DFT results

Crystal & Case & Functional & Remark & Lower limit of log10 r_uptake(Co(0001)) − log10 r_uptake(SiO2) at 550 °C & Orders of magnitude by which uptake on Co(0001) is faster than on SiO2 at 550 °C, upper limit \\
\hline
bare Co(0001) surface relative to amorphous SiO2 with 4.1 OH nm⁻² & initial uptake of MoCl5 after the inhibitor 3-hexyne (100 Pa; a layer with a one-molecule gap in each cell wherever it stays), precursor at 10 Pa & transition-state theory on optB88-vdW//r2SCAN+rVV10 (no better than guessing on published processes) & r2SCAN+rVV10 missed its lab check on sticking probabilities; first steps on ideal surfaces, not a film's selectivity; one patch of a glass that a learned potential made; the limits are for a further step that takes 1 s or no time; the slab has a lower form; this approach missed its lab check on selectivity; uptake on Co(0001) may be too high; uptake on SiO2 may be too low & -3.0 & 1.0 \\